Computed values

formula	symmetry	case	functional	cell parameter a [Å]	unit cell dimension c [Å]	average bond length at the dopant site (4 nearest neighbors) [Å]	volumetric strain based on volume per atom [%]
Zn$_6$SSe$_2$Te$_3$	P3m1, No. 156	substitutional arsenic impurity at the selenium site (site 2 of 2), x_As = 16.7%	r²SCAN	4.121	20.35	2.397	-0.452